Simulation summary

The etch step H2O2(g) → H2O (near the surface, with no covalent bond to it) + O (on its neighbour Si and the site's own Si), with the surface's Si-Si (the named bond) parted (the first reaction of H2O2 near the Si-Si back bond of (*Si)2SiF2; once the site has reacted with 1 HF) on Si(111) with a full layer of H, one on each top Si atom (1.15 nm² surface cell) was studied in HSE06-D3(BJ)//r2SCAN+rVV10 with a ωB97M-V cluster correction (remark: r2SCAN+rVV10 missed its lab check on barriers; another bond may react more easily), where its Ea from the adsorbed state equals 0.87 eV, its saddle-point energy relative to the separated reactants equals 0.57 eV, its energy barrier for the back reaction equals 6.02 eV and its overall energy barrier (largest energy rise from any state to any later state) equals 0.87 eV. Within HSE06-D3(BJ)//r2SCAN+rVV10, the reaction O-H* + HfCp(NMe2)3 → O-Hf(NMe2)3* + CpH (first ligand exchange) on α-cristobalite SiO2(101) with 4.9 single Si-OH groups per nm² (1.63 nm² surface cell) (remark: r2SCAN+rVV10 missed its lab check on barriers; a higher saddle may lie on the way) is found to have an Ea from the adsorbed state of 0.95 eV and a ΔETS with reactants at infinite separation as reference of -0.18 eV.